Task: estimate the r²SCAN+rVV10 result for La3Ge3Br2 in C2/m.
Answer: calculated bandgap energy 0.00 eV

Q: What does DFT (r2SCAN) give for Hg3Ge3Si5O17 in C2?
A: The calculated bandgap energy is 1.71 eV.

Q: What does hybrid DFT (HSE06) give for CoTeCl in C2/m?
A: The calculated bandgap energy is 1.60 eV.

Task: estimate the HSE06+D3 result for In3AsSe2S in Pmn21.
Answer: calculated bandgap energy 1.69 eV

Task: estimate the DD-RSH-CAM with spin-orbit coupling result for LiTl2InF6 in Fm-3m.
Answer: calculated bandgap energy 6.72 eV

Task: estimate the DD-r²SCANH with spin-orbit coupling result for GaAlCl4 in P4/n.
Answer: calculated bandgap energy 6.50 eV

Q: What does hybrid DFT (HSE06) give for KSr2TaO5 in Immm?
A: The calculated bandgap energy is 4.93 eV.

Task: estimate the r²SCAN+rVV10 result for LiBiSe2 in R-3m.
Answer: calculated bandgap energy 1.34 eV

Task: estimate the hybrid DFT (HSE06) result for K3VO3S in P21/m.
Answer: calculated bandgap energy 4.35 eV

Q: What does r²SCAN+rVV10 give for TlLaBrCl3 in Pmc21?
A: The calculated bandgap energy is 3.26 eV.

Q: What does hybrid DFT (HSE06) give for KAlTe2 in I-42d?
A: The calculated bandgap energy is 3.04 eV.

Task: estimate the hybrid DFT (HSE06) result for Sillén X1 phase BaBiO2Br.
Answer: calculated bandgap energy 4.25 eV